First-principles data

TiNbCo4 (No. 216), (001) in-plane biaxial strain of +1.5%; DFT (r2SCAN); magnetic moment per atom 0.91 μ_B/atom
Mn2SeTe (No. 187), (11-20) in-plane biaxial strain of +1%; BLYP; magnetic moment per atom 0.00 μ_B/atom
NdGeSi (Imma); DFT (r2SCAN); magnetic moment per atom 1.15 μ_B/atom
GdPtHgCd (No. 216); DFT (r2SCAN); magnetic moment per atom 1.83 μ_B/atom
Fe2Co3Ni3 (No. 115); DFT-PBEsol; magnetic moment per atom 1.47 μ_B/atom
Fe3CoPtNi (P3m1), -2.25% biaxial strain in the (0001) plane, other dimensions held; DFT-PBEsol; magnetic moment per atom 1.49 μ_B/atom
Hf2CrN3 (No. 164), (0001) in-plane biaxial strain of +4.5%; DFT-PBE; magnetic moment per atom 0.26 μ_B/atom
CoNiSi (No. 38), in the unit cell of PtNiSi; DFT-PBEsol; magnetic moment per atom 0.28 μ_B/atom
CdNiSe2 (No. 160), (0001) in-plane biaxial strain of +1.6%; DFT (r2SCAN); magnetic moment per atom 0.41 μ_B/atom
La2ScFeO6 (No. 148), P = 20 GPa; PBE+U; magnetic moment per atom 0.50 μ_B/atom
HgFeGe2O6 (No. 21); DFT (r2SCAN); magnetic moment per atom 0.00 μ_B/atom
TiAgAl2 (Fm-3m); SCAN; magnetic moment per atom 0.42 μ_B/atom
CoPt2Al (P3m1), at 10 GPa; DFT-PBEsol; magnetic moment per atom 0.31 μ_B/atom
VCl3, 2D sheet, +4.5% in-plane biaxial strain; DFT-PBE; magnetic moment per atom 0.50 μ_B/atom
FeCoPt (No. 44), uniaxial [010] strain of +2%; LAK; magnetic moment per atom 1.78 μ_B/atom
ScVZn2 (No. 123), AFM stacking of FM (110) layers; DFT (LDA); magnetic moment per atom 0.00 μ_B/atom